Computed values

| Crystal | Symmetry | System | Method | Remark | Result |
|---|---|---|---|---|---|
| Ir-Pd compound IrPd2 | P-3m1 | - | GGA-PBE | - | density of states within about 0.4 eV of the Fermi energy 1.519 states/eV per atom |
| Mg-Al compound Mg7Al | P-6m2 | - | LAK | - | density of states within about 0.4 eV of the Fermi energy 0.373 states/eV per atom |
| ordered GeTe0.25S0.75Se | - | atomically thin sheet | r²SCAN | - | density of states within about 0.4 eV of the Fermi energy 0.223 states/eV per atom |
| Ir-Cu-Al compound IrCuAl4 | I422 | neutral O_{i} center, 24-atom supercell | r²SCAN | - | density of states within about 0.4 eV of the Fermi energy 0.326 states/eV per atom |
| V3Co2NiSi3 | P3m1 | neutral Si vacancy (next to 1 Co and 3 Ni), 36-atom cell | GGA-PBE | - | density of states within about 0.4 eV of the Fermi energy 0.685 states/eV per atom; spin polarization near the Fermi level 4.75 %; total spin magnetic moment of the cell 1.133 Bohr magnetons; largest atomic spin magnetic moment 0.435 Bohr magnetons |
| bcc niobium | - | - | GGA-PBEsol | - | density of states within about 0.4 eV of the Fermi energy 1.343 states/eV per atom |
| CSi3 | R-3m | - | vdW-DF-cx | doubtful | density of states within about 0.4 eV of the Fermi energy 0.172 states/eV per atom |
| Mo-Co-Ir compound Mo6CoIr | Pm-3 | - | GGA-PBE | - | density of states within about 0.4 eV of the Fermi energy 1.159 states/eV per atom; spin polarization near the Fermi level -7.92 %; largest atomic spin magnetic moment 1.187 Bohr magnetons |
| MoNbS2Se2 | P-6m2 | P_{Se} center, 1 out of 8 | PBE+D3(BJ) | - | density of states within about 0.4 eV of the Fermi energy 0.409 states/eV per atom |
| ordered CdS0.5Se0.5 | P4/mmm | neutral V_{Cd} center (next to 2 S and 4 Se), 32-atom supercell | GGA-PBEsol | doubtful | density of states within about 0.4 eV of the Fermi energy 0.322 states/eV per atom |
| PtSe2Te2Ti | P-3m1 | - | rev-vdW-DF2 | - | density of states within about 0.4 eV of the Fermi energy 0.588 states/eV per atom; spin polarization near the Fermi level 20.53 %; largest atomic spin magnetic moment 0.269 Bohr magnetons |
| Ta2NbN3 (tantalum niobium nitride) | Amm2 | O_{N} center (next to 2 Nb and 4 Ta), 1 out of 15 | r²SCAN | - | density of states within about 0.4 eV of the Fermi energy 0.091 states/eV per atom |
| β-diniobium nitride | P-31m | neutral V_{N} center (site 2 of 2), 27-atom supercell | GGA-PBE | - | density of states within about 0.4 eV of the Fermi energy 0.517 states/eV per atom |
| CNZr2 | P4/mmm | - | WC | - | density of states within about 0.4 eV of the Fermi energy 0.266 states/eV per atom |
| vanadium disulfide | - | atomically thin sheet | GGA-PBEsol | - | density of states within about 0.4 eV of the Fermi energy 0.556 states/eV per atom; spin polarization near the Fermi level -2.22 %; largest atomic spin magnetic moment 0.320 Bohr magnetons |
| WReS3Se | P3m1 | P substituting for S (site 1 of 3), 16.7% P | GGA-PBE | - | density of states within about 0.4 eV of the Fermi energy 0.245 states/eV per atom |
| ordered Hf0.5Ti0.5N | P4/mmm | - | LDA | - | density of states within about 0.4 eV of the Fermi energy 0.400 states/eV per atom |
| Ca2Cl3PSn | P4/mmm | - | GGA-PBEsol | - | density of states within about 0.4 eV of the Fermi energy 0.129 states/eV per atom |
| Al | Fm-3m | Si substituting for Al, 1 in 27 | GGA-PBE | - | density of states within about 0.4 eV of the Fermi energy 0.427 states/eV per atom |
| Ge3C | P3m1 | Si substituting for Ge (site 6 of 6), 1 in 24 | GFN1-xTB (tight binding) | - | density of states within about 0.4 eV of the Fermi energy 0.128 states/eV per atom |
| ordered Ge0.5Si2Sn0.5C2 | P3m1 | - | GGA-PBEsol | - | density of states within about 0.4 eV of the Fermi energy 0.142 states/eV per atom |
| Zr3NbC4 (zirconium niobium carbide) | R-3m | - | WC | - | density of states within about 0.4 eV of the Fermi energy 0.253 states/eV per atom |
| ReMoO6 (rhenium molybdenum oxide) | P4mm | F_{O} center (next to 2 Re), 8.33% F doping | GGA-PBEsol | doubtful | density of states within about 0.4 eV of the Fermi energy 0.228 states/eV per atom |
| D019 Co3Nb | - | - | GGA-PBE | doubtful: the average over energy may be far from the value at the Fermi level itself, and can even change the other way | density of states within about 0.4 eV of the Fermi energy 1.153 states/eV per atom |